Calculated properties

r2SCAN gives Ag5Al2 in Immm a states at the Fermi level of 0.28 per eV per atom.
r2SCAN predicts that ZnGaAl3 in P21/m has a states at the Fermi level of 0.37 per eV per atom.
r2SCAN gives Y2Ni2B2CN in P4mm a states at the Fermi level of 0.39 per eV per atom.
r2SCAN predicts that La2NiIr3Al4 in P-4m2 has a states at the Fermi level of 0.57 per eV per atom.
r2SCAN gives ScHfRhZn in P4mm a states at the Fermi level of 0.75 per eV per atom.
r2SCAN gives MnFe in Imma a states at the Fermi level of 0.51 per eV per atom.
r2SCAN gives Sr2Al3Si in Pmm2 a states at the Fermi level of 0.31 per eV per atom.
r2SCAN+rVV10 predicts that Ba8Bi5Se in I-4 has a states at the Fermi level of 0.64 per eV per atom.
r2SCAN predicts that Sr3PdAu2 in Cmmm has a states at the Fermi level of 0.54 per eV per atom.
r2SCAN+rVV10 predicts that Lu5Au2Te2 in Cmce has a states at the Fermi level of 0.75 per eV per atom.
r2SCAN+rVV10 predicts that Cs3Ag2CaBr9 in P-3m1 has a states at the Fermi level of 0.27 per eV per atom.
r2SCAN gives TmNiB4 in Pbam a states at the Fermi level of 0.29 per eV per atom.
r2SCAN gives Sc3RhGa2AlGe2 in Amm2 a states at the Fermi level of 0.28 per eV per atom.
r2SCAN predicts that MgZrPdCu in F-43m has a states at the Fermi level of 0.73 per eV per atom.
r2SCAN predicts that La4PtAg3 in P4/mmm has a states at the Fermi level of 0.86 per eV per atom.
r2SCAN gives LaAl12O19 in P63mc a states at the Fermi level of 0.11 per eV per atom.